First-principles data

* tetragonal ordered GaP0.2As0.8 in I-4m2, #119, -0.8% biaxial strain in the (001) plane: GFN1-xTB (tight binding) energy relative to the unstrained cell 0.893 meV/atom, mean in-plane stress, positive in tension -0.714 GPa
* tetragonal Ni2TiSi2 in I4/mmm, #139, at 10 GPa: r2SCAN-L volume 12 Å³/atom
* monoclinic ordered HgS0.5Se0.25Te0.25 in Cm, #8, on the lattice of Pb4S2SeTe: DFT-PBEsol (remark: without LO-TO splitting) highest zone-center phonon 270 cm-1
* rhombohedral ordered ZnSe0.4Te0.6 in R3m, #160: MS1 electron effective mass 0.11 m_e
* cubic RuIr in Pm-3m, #221: DFT-PBEsol (remark: without LO-TO splitting) highest zone-center phonon 170 cm-1
* tetragonal RhAlMo2 in P4/mmm, #123: PET-MAD-S 1.6 (machine-learned potential) volume 15 Å³/atom
* tetragonal Nb2TiYGe2 in P4mm, #99: PET-MAD-S 1.6 (machine-learned potential) lowest optical phonon at the zone centre (negative if imaginary) 111.7 cm⁻¹
* trigonal ordered Cd0.5Mg0.5S0.5Se0.5 in P3m1, #156: DFT-r2SCAN static dielectric constant 8
* tetragonal Ag2HgSiS4 in I-42m, #121: DFT-PBEsol volume 22 Å³/atom
* Hf2SnSb3 in P-4m2, +1.5% biaxial strain in the (100) plane: PET-OMAD-S (machine-learned potential) energy relative to the unstrained cell 4.496 meV/atom, mean in-plane stress, positive in tension 2.020 GPa
* rhombohedral MoPbF6 in R-3, #148: DFT-PBEsol formation energy -2.4 eV/atom
* hexagonal Hf2N2Se in P6_3/mmc, #194, +0.75% biaxial strain in the (0001) plane: DFT-HSE06 lowest optical phonon at the zone centre (negative if imaginary) 51.47 cm⁻¹